Calculated properties

- Ca$_{5}$CdSe$_{6}$ [C2/m, No. 12]: r²SCAN+rVV10 hole effective mass at 8° from the a* axis 1.1 m_0, hole effective mass perpendicular to that direction 1.1 m_0
- BaSrLaWO$_{6}$ [P$\bar{1}$, No. 2]: r²SCAN+U hole effective mass at 6 degrees from the crystallographic c direction 3.4 m_0, m$_{h}$* at 4° from [1$\bar{1}$0] 6.5 m_0, m$_{h}$* at 7° from [110] 10 m_0